Calculated properties

| formula | symmetry | system | functional | remark | change in rigid work of separation per Sc atom relative to the pure crystal [eV] | ideal cleavage strength (rigid separation, estimated at the opening where the r2SCAN stress peaks) [GPa] | relative change in peak traction compared with the pure crystal, estimated at the r2SCAN peak opening [%] |
|---|---|---|---|---|---|---|---|
| cubic TiN | Fm-3m, cubic | (100) cleavage with Sc replacing Ti atoms at the fracture plane, Sc coverage 2.79 nm⁻², i.e. 1 per 4 surface primitive cells, neutral supercell, 2.12 Å interplanar spacing at the cut, both fracture faces terminated by Ti and N | r2SCAN+rVV10 on r2SCAN geometries | not checked against measurements | -0.43 | 32.0 | -5.7 |